formula & symmetry & system & functional & remark & result & experimental value \\
\hline
CaHfH6 & R-3m & on the lattice of SrHfH6 & PBE & - & density of electronic states g(E) within roughly 0.2 eV on either side of the Fermi level 0.059 states/eV per atom & - \\
tetragonal SrAl₂HfO₆ & P4/mmm & - & LDA & - & average volume per atom 9.6 Å³/atom & - \\
hexagonal Ni₃Pt & P6̄m2 & at the lattice parameters of Ni₃Fe & PBEsol & - & calculated band gap E_g 0.00 eV & - \\
tetragonal ordered PbZr₀.₅Ti₀.₅O₃ & P4/mmm & - & r²SCAN & doubtful & conduction-band effective mass 0.82 mₑ & - \\
trigonal PbHgSSe & P3m1 & at the lattice parameters of CdHgSSe & PBEsol & doubtful: the gap is so narrow that the bands may be crossed or inverted & calculated smallest direct gap 0.857 eV & - \\
monoclinic Ag₅FeGe₂O₈ & C2 & - & PBE+U & - & unit-cell parameter a 7.901 Å; lattice constant b 8.564 Å; c-axis lattice parameter 7.202 Å; lattice angle β of the conventional cell 93.10 deg & - \\
hexagonal HfSiC₂ & P6₃mc & - & PBEsol & - & conduction-band effective mass 0.31 mₑ & - \\
rhombohedral indium trifluoride (InF₃) & R3̄c & - & HSE06@PBE & - & calculated band gap E_g 6.35 eV & band gap = 8.2 eV \\
tetragonal ordered GaP₀.₄As₀.₆ & I4̄m2 & +1% uniaxial deformation along [100] & PBE & - & hole effective mass (harmonic mean over directions) 0.107 mₑ; strain energy per atom 0.719 meV per atom; longitudinal stress in uniaxial tension (+) or compression (−) 1.116 GPa & - \\
orthorhombic ordered Ge₀.₅Si₀.₅O₂ & Cmmm & -1.5% isotropic strain within the (001) plane & PET-OMat-S+D3(BJ) (machine-learned potential) & - & average volume per atom 8.5 Å³/atom & - \\
ordered GaSe₀.₅S₀.₅ & - & two-dimensional structure, -2% equibiaxial in-plane strain & HSE03 & doubtful & VBM depth below vacuum 6.40 eV & - \\
Sn6PbSi3 & Cm & -3% uniaxial strain along [100] & r²SCAN & - & density of electronic states g(E) within roughly 0.2 eV on either side of the Fermi level 0.025 states/eV per atom; strain energy per atom 8.133 meV per atom; longitudinal stress in uniaxial tension (+) or compression (−) -2.808 GPa & - \\